formula & case & method & remark & result \\
\hline
Si$_4$N$_2$O$_5$ glass & Cl on the O site ($\mathrm{Cl_{O}}$), mean over sites & DFT-HSE06 & this method failed its lab check in oxides; a learned potential made the glass; HSE06 spreads holes too much in silica; the carrier often lies away from the defect & transition level above valence band (+1/0) 3.04 eV; transition level below conduction band (+1/0) 2.42 eV; transition level above valence band (0/-1) 2.54 eV; transition level below conduction band (0/-1) 2.92 eV; transition level above valence band (+1/-1) 2.79 eV; transition level below conduction band (+1/-1) 2.67 eV \\
glassy NiCuP (atomic ratio Ni:Cu:P = 51:30:19) & - & DFT-r2SCAN & a learned potential made the glass & harmonic heat capacity (100 K) 0.248 J/(g K); harmonic heat capacity (150 K) 0.330 J/(g K); harmonic heat capacity (200 K) 0.374 J/(g K); harmonic heat capacity (250 K) 0.399 J/(g K); harmonic heat capacity (300 K) 0.414 J/(g K); harmonic heat capacity (400 K) 0.431 J/(g K) \\
Hf–Al–O glass (21.4 at.% Hf, 14.3 at.% Al and 64.3 at.% O) & - & r2SCAN+rVV10 & a learned potential made the glass; this method failed its lab check; its conductivities tend to be low & Allen-Feldman thermal conductivity (600 K) 1.09 W/(m K) \\
HfO$_2$ glass & interstitial C atom ($\mathrm{C_{i}}$) & DFT-HSE06 & this method missed its lab check; a learned potential made the glass; often inside a band & standard deviation over sites of the vertical level above valence band (charge +2 to +3) 0.27 eV \\